1. SnHfS$_2$Se$_2$ in C2/m, Sb$_\text{Sn}$ defect (next to 4 S and 2 Se), site fraction 1/4: BEEF-vdW (remark: doubtful: the moment doesn't fit the electron count, so bands are partly filled on this k-mesh) net spin moment of the cell 0.558 μB, largest spin moment on one atom 0.075 μB
2. InZn$_2$La$_4$ in R$\bar{3}$m: r2SCAN+SOC theoretical band gap 0.00 eV
3. TaRb$_2$SCl$_5$ in I4mm, As$_\text{S}$ defect, site fraction 1/4: hybrid DFT (HSE06) (remark: doubtful) theoretical widest gap near the Fermi level 1.093 eV
4. InAuCuBi in P3m1, neutral C interstitial, 36-atom cell, from the pure elements: r2SCAN-L (remark: doubtful: it includes the strain energy of another functional's geometry) formation energy 3.80 eV
5. Al$_4$GaInSc$_6$N$_{12}$ in Cm: DFT (r2SCAN) theoretical band gap 2.80 eV
6. HfSiO4 in I41/amd, Ba substituting for Hf, 1 in 8: hybrid DFT (HSE06) theoretical widest gap near the Fermi level 5.830 eV, theoretical gap between filled and empty levels 0.682 eV, net spin moment of the cell 2 μB, largest spin moment on one atom 0.232 μB; vs experimental value: undoped HfSiO4 (amorphous): band gap = 6.0 eV
7. CuLaO$_3$ in Pbcm, (110) facet, 7.6 Å slab: hybrid DFT (HSE06) theoretical smallest direct gap 2.129 eV
8. ordered Hg$_{0.75}$Zn$_{0.25}$S, film with its surfaces parallel to the (010) planes, thickness t ≈ 8 Å (ordered-cell indices), Te substitution at the outermost S sites: DFT-PBEsol mean distance to the nearest neighbour 2.438 Å, height between the outermost atoms 7.627 Å, distance from a replaced site to the nearest atom of the rest of the film 2.554 Å
9. BaV2F12 in P1, sheet, 2 layers: HSE06+D3(BJ) theoretical band gap 4.98 eV
10. LaPtGa2, (001) film, about 9 Å thick (on the ordered crystal's own axes), with In for the outermost Ga: HISS density of states within about 0.2 eV of the Fermi level 0.579 states/eV per atom
11. Sn$_5$GaMg$_4$ in P4/mmm, (101) facet, 9.9 Å slab: PET-OMat-S (machine-learned potential) surface energy 0.49 J/m2
12. NbNaK$_2$O$_4$ in I$\bar{4}$, (100) facet, 11.4 Å slab: BEEF-vdW theoretical smallest direct gap 2.953 eV